First-principles data

* Ga (elemental gallium) [Imma, orthorhombic]: r²SCAN net magnetic moment μ 0.00 μB/atom
* In3Te2Se [C2/m, monoclinic]: r²SCAN net magnetic moment μ 0.00 μB/atom
* Sr3TeO4Br2 [Amm2]: r²SCAN net magnetic moment μ 0.00 μB/atom
* CaSrIBr3 [P21/c, monoclinic]: r²SCAN+rVV10 net magnetic moment μ 0.00 μB/atom